{"formula": "Si dangling bond backed by two O and one Si near the SiO2/Si(110) interface", "case": "1.4 Å into the amorphous SiO2 from interface 1, total charge 0, reaction: Si-H + H′2 → Si-H′ + HH′", "xc": "HSE06 + transition-state theory with a kT/h prefactor", "remark": "one path at one site in one model; this method missed its lab check", "log₁₀ of the forward reaction rate (s⁻¹) including zero-point energy at 125 °C": -11.7, "log₁₀ of the forward reaction rate (s⁻¹) including zero-point energy at 400 °C": -1.4, "log10(k_reverse [s⁻¹]) at 125 °C, incl. ZPE": -17.9, "log10(k_reverse [s⁻¹]) at 400 °C, incl. ZPE": -5.1}